With GW (G0W0 from PBE), we obtain for 2H-WSe2 a computed energy gap of 1.40 eV. When it is measured, the band gap is 1.2 eV (layer-type). Calculations on Sn2NiCo2S2 (C2/m) (-1% uniaxial strain along [001]) with MACE-MPA-0 (machine-learned potential) yield an average volume per atom of 15.7 Å³/atom. Calculations on Cu2NiCo (Pmm2) with MACE-MPA-0 (machine-learned potential) (remark: without LO-TO splitting) yield a maximum zone-center phonon frequency (no LO-TO splitting) of 251 cm⁻¹. With GW (G0W0 from PBE), we obtain for Li2AsPS6 (Cm) (+3% biaxial strain in the (100) plane, other dimensions held) a computed minimum direct band gap of 3.340 eV.